When a surface Mo atom (bonded to 10 Mo, and to 2 C of the adsorbate; 0.1 Å above the adsorbate-free surface's top heavy atom) beside intact adsorbed 1,3-dimethylimidazol-2-ylidene on adsorbate-free Mo (110) facet (coverage 0.89 per nm²) is calculated with r²SCAN ΔSCF on r²SCAN+rVV10 geometries (remark: its lab check passed, but had no case like this), the Mo 3d5/2 XPS peak position on a Fermi-referenced binding-energy scale calibrated with one measured line is 227.79 eV, the Mo 3d5/2 binding energy shift relative to the substrate peak is -0.10 eV, the initial-state contribution to the substrate-referenced molybdenum 3d5/2 binding-energy shift is 0.01 eV and the Mo 3d5/2 XPS shift due to final-state effects, measured from the substrate's own peak is -0.11 eV.